Computed values

Within DFT-HSE06, Cu₃Co (space group R-3m, No. 166) is found to have a ΔEf of 0.0 eV per atom.